{"compound": "amorphous Si62B38 oxynitride with 42% N", "method": "r2SCAN+rVV10", "remark": "a learned potential made the glass", "mass density [g/cc]": 2.255, "Young's modulus [GPa]": 93.1, "average cation coordination number": 3.56, "mean nearest-neighbour bond distance [Å]": 1.595, "formation energy relative to the pure elements [eV per atom]": -1.94}
{"compound": "(ZrO2)0.895(Al2O3)0.072(Sc2O3)0.033 glass", "method": "r2SCAN+rVV10", "remark": "a learned potential made the glass", "mass density [g/cc]": 5.160, "Young's modulus [GPa]": 140, "average cation coordination number": 6.21, "mean nearest-neighbour bond distance [Å]": 2.098, "formation energy relative to the pure elements [eV per atom]": -3.62}
{"compound": "(SiO2)0.848(Li2O)0.087(TiO2)0.065 glass", "method": "r2SCAN+rVV10", "remark": "a learned potential made the glass", "mass density [g/cc]": 2.359, "Young's modulus [GPa]": 65.1, "average cation coordination number": 3.97, "mean nearest-neighbour bond distance [Å]": 1.694, "formation energy relative to the pure elements [eV per atom]": -2.93}
{"compound": "amorphous Fe40B28Co20P12", "method": "r2SCAN meta-GGA", "remark": "a learned potential made the glass", "mass density [g/cc]": 6.954, "average atomic coordination": 11.2, "mean nearest-neighbour bond distance [Å]": 2.364, "formation energy relative to the pure elements [eV per atom]": -0.0821}
{"compound": "Al0.69Si0.31O1.183N0.315 glass", "method": "r2SCAN+rVV10", "remark": "a learned potential made the glass", "mass density [g/cc]": 2.992, "Young's modulus [GPa]": 153, "average cation coordination number": 4.32, "mean nearest-neighbour bond distance [Å]": 1.787, "formation energy relative to the pure elements [eV per atom]": -2.68}
{"compound": "amorphous Hf62Mg14Al13La11 oxide", "method": "r2SCAN+rVV10", "remark": "a learned potential made the glass", "mass density [g/cc]": 7.864, "Young's modulus [GPa]": 132, "average cation coordination number": 6.03, "mean nearest-neighbour bond distance [Å]": 2.125, "formation energy relative to the pure elements [eV per atom]": -3.60}
{"compound": "amorphous Sb41Te59", "method": "r2SCAN+rVV10", "remark": "a learned potential made the glass", "mass density [g/cc]": 5.854, "Young's modulus [GPa]": 20.2, "average atomic coordination": 2.60, "mean nearest-neighbour bond distance [Å]": 2.888, "formation energy relative to the pure elements [eV per atom]": 0.00858}
{"compound": "Ag20Ge8Sb16Te56 glass", "method": "r2SCAN+rVV10", "remark": "a learned potential made the glass", "mass density [g/cc]": 6.379, "Young's modulus [GPa]": 28.5, "average atomic coordination": 3.67, "mean nearest-neighbour bond distance [Å]": 2.845, "formation energy relative to the pure elements [eV per atom]": 0.0114}
{"compound": "glassy Co64Si9B27", "method": "r2SCAN meta-GGA", "remark": "a learned potential made the glass", "mass density [g/cc]": 7.679, "average atomic coordination": 11.7, "mean nearest-neighbour bond distance [Å]": 2.355, "formation energy relative to the pure elements [eV per atom]": -0.0675}
{"compound": "amorphous Nb75Ge25 oxide", "method": "r2SCAN+rVV10", "remark": "a learned potential made the glass", "mass density [g/cc]": 4.032, "Young's modulus [GPa]": 60.0, "average cation coordination number": 5.17, "mean nearest-neighbour bond distance [Å]": 1.910, "formation energy relative to the pure elements [eV per atom]": -2.58}
{"compound": "Ge26Si18Te19Se37 glass", "method": "r2SCAN+rVV10", "remark": "a learned potential made the glass", "mass density [g/cc]": 4.274, "Young's modulus [GPa]": 21.7, "average atomic coordination": 2.88, "mean nearest-neighbour bond distance [Å]": 2.471, "formation energy relative to the pure elements [eV per atom]": -0.158}
{"compound": "W67P5N28 glass", "method": "r2SCAN meta-GGA", "remark": "a learned potential made the glass", "mass density [g/cc]": 15.42, "formation energy relative to the pure elements [eV per atom]": 0.0808}
{"compound": "Sn14Se74S12 glass", "method": "r2SCAN+rVV10", "remark": "a learned potential made the glass", "mass density [g/cc]": 4.254, "Young's modulus [GPa]": 13.5, "average atomic coordination": 2.28, "mean nearest-neighbour bond distance [Å]": 2.435, "formation energy relative to the pure elements [eV per atom]": -0.0598}
{"compound": "(ZnO)0.889(Al2O3)0.083(In2O3)0.028 glass", "method": "r2SCAN+rVV10", "remark": "a learned potential made the glass", "mass density [g/cc]": 5.220, "Young's modulus [GPa]": 96.8, "average cation coordination number": 4.17, "mean nearest-neighbour bond distance [Å]": 1.964, "formation energy relative to the pure elements [eV per atom]": -1.85}
{"compound": "amorphous Co71B22Zr7", "method": "r2SCAN meta-GGA", "remark": "a learned potential made the glass", "mass density [g/cc]": 8.093, "average atomic coordination": 12.0, "mean nearest-neighbour bond distance [Å]": 2.444, "formation energy relative to the pure elements [eV per atom]": -0.0569}
{"compound": "(ZrO2)0.47(HfO2)0.31(SiO2)0.16(TiO2)0.06 glass", "method": "r2SCAN+rVV10", "remark": "a learned potential made the glass", "mass density [g/cc]": 5.974, "Young's modulus [GPa]": 120, "average cation coordination number": 5.96, "mean nearest-neighbour bond distance [Å]": 2.055, "formation energy relative to the pure elements [eV per atom]": -3.52}
{"compound": "(SiO2)0.649(Y2O3)0.243(Al2O3)0.108 glass", "method": "r2SCAN+rVV10", "remark": "a learned potential made the glass", "mass density [g/cc]": 3.622, "Young's modulus [GPa]": 103, "average cation coordination number": 5.02, "mean nearest-neighbour bond distance [Å]": 1.982, "formation energy relative to the pure elements [eV per atom]": -3.34}
{"compound": "(TiO2)0.52(SiO2)0.48 glass", "method": "r2SCAN+rVV10", "remark": "a learned potential made the glass", "mass density [g/cc]": 2.957, "Young's modulus [GPa]": 74.6, "average cation coordination number": 4.52, "mean nearest-neighbour bond distance [Å]": 1.761, "formation energy relative to the pure elements [eV per atom]": -3.10}
{"compound": "glassy Mo64Ti21Y15", "method": "r2SCAN meta-GGA", "remark": "a learned potential made the glass", "mass density [g/cc]": 7.681, "average atomic coordination": 12.7, "mean nearest-neighbour bond distance [Å]": 2.992, "formation energy relative to the pure elements [eV per atom]": 0.249}
{"compound": "amorphous Ge29As8S35Se28", "method": "r2SCAN+rVV10", "remark": "a learned potential made the glass", "mass density [g/cc]": 3.496, "Young's modulus [GPa]": 16.5, "average atomic coordination": 2.66, "mean nearest-neighbour bond distance [Å]": 2.316, "formation energy relative to the pure elements [eV per atom]": -0.215}
{"compound": "(In2O3)0.887(SiO2)0.113 glass", "method": "r2SCAN+rVV10", "remark": "a learned potential made the glass", "mass density [g/cc]": 6.626, "Young's modulus [GPa]": 110, "average cation coordination number": 5.51, "mean nearest-neighbour bond distance [Å]": 2.138, "formation energy relative to the pure elements [eV per atom]": -1.87}
{"compound": "amorphous Sb22Si8Te63Se7", "method": "r2SCAN+rVV10", "remark": "a learned potential made the glass", "mass density [g/cc]": 5.394, "Young's modulus [GPa]": 17.7, "average atomic coordination": 2.57, "mean nearest-neighbour bond distance [Å]": 2.766, "formation energy relative to the pure elements [eV per atom]": -0.00767}
{"compound": "amorphous Zr43Ta34Hf23 oxide", "method": "r2SCAN+rVV10", "remark": "a learned potential made the glass", "mass density [g/cc]": 7.179, "Young's modulus [GPa]": 121, "average cation coordination number": 6.25, "mean nearest-neighbour bond distance [Å]": 2.080, "formation energy relative to the pure elements [eV per atom]": -3.44}
{"compound": "amorphous Mg63Si37 oxynitride with 8% N", "method": "a learned potential", "mass density [g/cc]": 2.803, "number density [atoms/nm³]": 83.99, "average cation coordination number": 4.537}
{"compound": "glassy Mo61Cu23Al16", "method": "r2SCAN meta-GGA", "remark": "a learned potential made the glass", "mass density [g/cc]": 8.651, "average atomic coordination": 12.6, "mean nearest-neighbour bond distance [Å]": 2.778, "formation energy relative to the pure elements [eV per atom]": 0.185}
{"compound": "(In2O3)0.6(SiO2)0.4 glass", "method": "r2SCAN+rVV10", "remark": "a learned potential made the glass", "mass density [g/cc]": 5.796, "Young's modulus [GPa]": 104, "average cation coordination number": 5.28, "mean nearest-neighbour bond distance [Å]": 2.059, "formation energy relative to the pure elements [eV per atom]": -2.11}
{"compound": "(SiO2)0.699(Y2O3)0.227(GeO2)0.074 glass", "method": "r2SCAN+rVV10", "remark": "a learned potential made the glass", "mass density [g/cc]": 3.652, "Young's modulus [GPa]": 82.0, "average cation coordination number": 4.96, "mean nearest-neighbour bond distance [Å]": 1.975, "formation energy relative to the pure elements [eV per atom]": -3.22}
{"compound": "(HfO2)0.722(Ta2O5)0.183(BaO)0.095 glass", "method": "r2SCAN+rVV10", "remark": "a learned potential made the glass", "mass density [g/cc]": 8.643, "Young's modulus [GPa]": 128, "average cation coordination number": 6.48, "mean nearest-neighbour bond distance [Å]": 2.155, "formation energy relative to the pure elements [eV per atom]": -3.49}
{"compound": "(In2O3)0.389(SnO2)0.514(GeO2)0.097 glass", "method": "r2SCAN+rVV10", "remark": "a learned potential made the glass", "mass density [g/cc]": 6.650, "Young's modulus [GPa]": 111, "average cation coordination number": 5.73, "mean nearest-neighbour bond distance [Å]": 2.107, "formation energy relative to the pure elements [eV per atom]": -1.78}
{"compound": "(ZnO)0.611(SiO2)0.211(SnO2)0.126(In2O3)0.053 glass", "method": "r2SCAN+rVV10", "remark": "a learned potential made the glass", "mass density [g/cc]": 5.100, "Young's modulus [GPa]": 95.5, "average cation coordination number": 4.48, "mean nearest-neighbour bond distance [Å]": 1.950, "formation energy relative to the pure elements [eV per atom]": -1.97}
{"compound": "amorphous Al67Si18Bi15 oxide", "method": "r2SCAN+rVV10", "remark": "a learned potential made the glass", "mass density [g/cc]": 4.184, "Young's modulus [GPa]": 113, "average cation coordination number": 4.63, "mean nearest-neighbour bond distance [Å]": 1.891, "formation energy relative to the pure elements [eV per atom]": -2.90}
{"compound": "(HfO2)0.974(La2O3)0.026 glass", "method": "r2SCAN+rVV10", "remark": "a learned potential made the glass", "mass density [g/cc]": 9.205, "Young's modulus [GPa]": 140, "average cation coordination number": 6.42, "mean nearest-neighbour bond distance [Å]": 2.123, "formation energy relative to the pure elements [eV per atom]": -3.72}